We ran PBEsol on Pb3In2O6 [I4/mmm, No. 139] and found that its ΔE_f is -1.1 eV atom⁻¹.